Computed values

- amorphous In-Ga-Zn-O (In:Ga:Zn = 1:1:4), Zn atom (bonded to 5 O; to 4 O without the defect; 3.66 Å from the defect) at an O vacancy holding one H (charge -1; as H on metal; the missing O was bonded to 1 Ga and 3 Zn; nearest metals Ga at 1.7 Å, Zn at 2.0 Å, Zn at 2.5 Å, Zn at 2.6 Å and Zn at 3.3 Å): LAK on r2SCAN geometries (remark: such values missed their lab check; a learned potential made the glass; it may ionize in a larger cell; metals trap two of the electrons, and in HSE06 such forms are almost never as stable as charge +1; includes a lasting rearrangement of the glass) ⁶⁷Zn quadrupole coupling constant (C_Q) 16.5 MHz
- clean molybdenum (110) surface, MoO2Br2 adsorbed on a full inhibitor layer of (dimethylamino)trimethylsilane (bound by SiMe3(NMe2) → SiC5H14N* + ½ H2; 2.0 per nm²), simulation cell cross-section 1.54 nm²: optB88-vdW//r2SCAN+rVV10 (remark: not checked against measurements; the inhibitors move aside, over an unknown barrier) adsorption energy for molecular (undissociated) adsorption, negative if favorable -4.51 eV
- the reaction BCl2* → BCl* + Cl* on Ru(0001) precovered with 23.6 B per nm², 1.02 nm² cell: harmonic transition-state theory on rev-vdW-DF2 (remark: this method missed its lab check on clean surfaces' barriers; the layer has a lower arrangement that the search missed; the barrier may be too high, as the path starts above the reactants' lowest state; the surface itself rearranges; the layer rearranges into a lower form than its reference; the search may have missed a lower arrangement of the layer) log10 of the forward rate constant in s⁻¹ at 200 °C 6.2, log10 of the forward rate constant in s⁻¹ at 300 °C 7.3, log10 of the forward rate constant in s⁻¹ at 400 °C 8.1
- hexagonal gallium nitride, complex of a Ga vacancy and Si replacing Ga, charge 0, spin 1, about C1 symmetry, nucleus: Ga with 4 N at 1.91 to 1.99 Å, 5.15 Å from the atom with the most spin: DD-PBE0 on HSE06 geometries (remark: the ground state is unsure; the isotropic part lacks core polarization) ⁶⁹Ga isotropic hyperfine coupling -52.1 MHz, dipolar hyperfine coupling T(⁶⁹Ga) (A∥ = A_iso + 2T) 0.49 MHz
- Al(N(CH3)2)(C2H5)* → Al(C2H5)* + N(CH3)2* over the Al/Sc-terminated Al3Sc (111) surface: r2SCAN+rVV10//rev-vdW-DF2 (remark: the same calculation in rev-vdW-DF2 missed its lab check; the saddle has no imaginary mode on a rigid slab) forward activation barrier from the adsorbed reactant 0.75 eV
- low-cristobalite SiO2(101) carrying 4.9 single silanol (≡Si–OH) sites per nm², etch step (*CH2)(*O)2SiF + HF(g) + HF(g) → (*CH2)(*O)SiF2 + *OH + HF(g) (HF breaking the Si-O back bond, with a second HF as the proton's relay; CH2 in place of one of the site's O neighbours), supercell cross-section 1.63 nm²: r2SCAN+rVV10 bond length d_Si–F in the product for the bond formed in the reaction 1.59 angstrom, bond length d_O–H in the product for the bond formed in the reaction 0.97 angstrom
- OH-terminated amorphous InGaZnO4 (6.9 OH nm⁻²), C atom (in C2H5; bonded to 3 H and C) of reacted AlEt3 (split into C4H10Al (on O) and C2H5 (on Ga)), adsorbate coverage of 0.86 per nm²: r2SCAN+rVV10 (remark: one small patch, and a learned potential made the glass; the surface is metastable, as it has a lower form; other products may be lower) d_C-H 1.09 angstrom, C-C bond distance 1.53 angstrom, height above the topmost non-hydrogen atom of the adsorbate-free surface 0.7 angstrom
- cubic boron arsenide, N_i migration, path: the lowest for long-range travel, charge -1: DFT-PBEsol (remark: a rival form or path lies close; not checked against measurements) pressure derivative of the migration barrier, dE_m/dP 0.9 Å^3, strain derivative of the migration barrier for biaxial strain in the (001) plane (tensile positive), minimum over orientations -30 meV/%, rate of change of the diffusion barrier with equibiaxial tensile strain in the (001) plane, highest value over orientations -3 meV/%, lower limit over orientations of the slope of hopping barrier versus tensile strain, uniaxial loading along [110] -119 meV/%, max. dE_m/dε over orientations (uniaxial stress ∥ [110], tensile ε > 0) 89 meV/%
- the reaction 4 RuCp2(g) + 26 Al(CH3)2Cl(g) → Ru4Al13(s) + 13 Al(CH3)Cl2(g) + 20 C2H2(g) + 39 CH3(g): CCSD(T) with measured sublimation enthalpies and rev-vdW-DF2's formation energy of the solid enthalpy change of the reaction at 298 K 97.95 eV
- (112) boundary between rutile SnO2 grains tilted symmetrically about [1-10]: DFT-PBEsol (remark: from thin grains and few k-points, so it can be tenths of an eV off) highest occupied level relative to the bulk valence band maximum 0.21 eV, lowest empty level relative to the bulk CBM -0.15 eV
- amorphous HfO2 with 6.7 F per nm², reaction Hf(NMe2)* + F* + Ga(NMe2)3(g) → Hf(NMe2)2* + GaF(NMe2)2(g) at a top Hf atom (originally bonded to 5 F and 1 O), 1.19 nm² cell: r2SCAN+rVV10 (remark: not checked against measurements; one patch of a glass that a learned potential made; the surface is metastable, as it has a lower form) ligand-uptake reaction energy 0.06 eV
- gaseous Rh(EtCp)(CO), name: carbonyl(ethylcyclopentadienyl)rhodium: PBE0-D3(BJ)//ωB97X-D3(BJ) (remark: not checked against measurements; a ground state's spin is unsure) vertical IE 6.71 eV, adiabatic ionization energy (AIE) 6.55 eV, vertical electron affinity (VEA) 1.08 eV, adiabatic electron affinity 1.45 eV
- the gas-phase reaction P(OiPr)3 + H2O → P(OH)(OiPr)2 + iPrOH: PBE0-D3(BJ) absolute wavenumber of the transition state's imaginary normal mode 306 cm^-1, d_TS(O-H), breaking bond 1.470 angstrom, d_TS(P-O), breaking bond 1.932 angstrom, interatomic distance between oxygen and hydrogen in the transition state, for the bond that forms 1.033 angstrom, interatomic distance between phosphorus and oxygen in the transition state, for the bond that forms 1.946 angstrom
- zircon (ZrSiO4), Au replacing Si: DD-RSH-CAM (remark: spin-orbit coupling matters here, and is left out; less sure for a partly filled d or f shell) ε(+1/0) − E_v 1.65 eV, E_c − ε(+1/0) 6.32 eV, ε(0/-1) − E_v 2.86 eV, E_c − ε(0/-1) 5.12 eV, ε(-1/-2) − E_v 4.12 eV, E_c − ε(-1/-2) 3.86 eV
- gas-phase EI fragmentation MoCl(CO) + e⁻ → [Mo(CO)]⁺ + Cl + 2e⁻: ωB97M-V//ωB97X-D3(BJ) (remark: not checked against measurements) 0 K thermochemical limit for the reaction 11.03 eV
- reaction cyclo[C(CF3)CHC(CF3)OSiO]* → SiOC(CF3)(CHC(CF3)(O))* on Ir(211): r2SCAN+rVV10//rev-vdW-DF2 (remark: not checked against measurements) reaction energy E_rxn, non-interacting separate adsorbates -0.06 eV
- amorphous-phase Ga2O3, O atom (bonded to 3 Ga; 2.97 Å from the defect) at interstitial H (charge -1; as a hydroxyl; nearest metals Ga at 2.3 Å, Ga at 2.5 Å, Ga at 2.6 Å, Ga at 2.9 Å and Ga at 3.2 Å): DFT (r2SCAN) (remark: not checked against measurements; a learned potential made the glass; metals trap two of the electrons, and in HSE06 such forms are almost never as stable as charge +1; includes a lasting rearrangement of the glass; without the cell's charged background, about 0.2 eV higher per unit of positive charge; with the core hole its sign may differ) initial-state O 1s binding energy relative to the average for oxygen in the defect-free film -0.06 eV, defect-induced initial-state shift in the O 1s binding energy of the same atom 0.30 eV
- 4H-SiC (space group P63mc), Fe on Si's site, in its lowest form at each charge: DFT (r2SCAN) (remark: not checked against measurements) defect relaxation volume for q = 0 2.8 Å^3, dE_f/dε for biaxial strain in the (001) plane, tension positive, q = 0 -47 meV/%, strain derivative of the defect formation energy for uniaxial stress along [100] (tensile strain positive), charge state 0, minimum over defect orientations -31 meV/%, dE_f/dε for uniaxial stress ∥ [100] (ε > 0 in tension, q = 0, max. over orientations) 6 meV/%
- hcp Co (space group P63/mmc), Cd on Co's site: RPBE (remark: this method missed its lab check) trace of the relaxation volume tensor 8.8 Å^3, rate of change of formation energy with (001) in-plane biaxial tensile strain -150 meV/%, strain derivative of the defect formation energy under uniaxial tension along [100] -43 meV/%
- aqueous cleavage of the Si-O bond of Si(CH3)3-OSi(OH)3 (a cluster model of a silylated oxide or low-k film) by HF, with 3 extra explicit water molecules and 1 M etchant, via an associative route: ωB97M-V/SMD//B3LYP-D4 (remark: this method missed its lab check; the change with temperature is unreliable) Gibbs free energy of activation ΔG‡ at 80 °C for the greatest climb from the reactants or any previously reached minimum 123.4 kJ mol⁻¹, log10 of the reaction rate per bond in 1/s from the Eyring equation at 80 °C with 1 M etchant -5.4
- α-phase Al2O3(0001) surface after hydroxylation, with an areal density of bridging OH of 15.3 nm⁻², reaction O-H* + O-SiH2(NHtBu)* → (O)2SiH2* + tBuNH2 (later ligand exchange; following O-H* + SiH2(NHtBu)2 → O-SiH2(NHtBu)* + tBuNH2; the grafted Si is bonded to one O of the surface), periodic surface cell, 1.37 nm²: r2SCAN+rVV10 (remark: not checked against measurements) energy change of reaction to the separated products at the most favorable site identified 0.52 eV
- YAG (YAG) (space group Ia-3d), N in an interstitial position: hybrid DFT (HSE06) (remark: a lower state may be missing; this method missed its lab check on levels) zero-phonon transition energy for hole capture by the q = -1 defect 3.38 eV, lattice relaxation energy for hole capture by the -1 charge state 1.50 eV, average phonon energy for hole capture in charge state -1 77 meV, lower bound on the electron–phonon coupling strength (Huang–Rhys S) for hole capture at defect charge -1 19.4, classical energy barrier for hole capture by multiphonon emission at charge -1 0.59 eV, emission peak energy for radiative hole capture in charge state -1 1.88 eV
- gaseous [NiCl2]2: PBE0-D3(BJ) (remark: a ground state's spin is unsure) shortest Ni-Cl bond length (center to ligand) 2.081 angstrom, longest Ni–Cl coordination distance at the Ni center 2.246 angstrom, IAO atomic charge at the Ni center 1.14 e, Bader charge of the central Ni atom 1.09 e, through-space distance between the two central atoms 3.090 angstrom
- the reaction Cu(hfac)(cod)* + H* → Cu(cod)* + Hhfac* on Cu(111), Hhfac: hexafluoroacetylacetone (enol), cod: 1,5-cyclooctadiene, hfac: hexafluoroacetylacetonate: harmonic transition-state theory on r2SCAN+rVV10//rev-vdW-DF2 (remark: the same calculation in rev-vdW-DF2 missed its lab check on barriers; DFT didn't follow the whole path) log10 of the forward rate constant in s⁻¹ at 200 °C, per site at unit coverages 6.9, log10 of the forward rate constant in s⁻¹ at 300 °C, per site at unit coverages 8.2, log10 of the forward rate constant in s⁻¹ at 400 °C, per site at unit coverages 9.1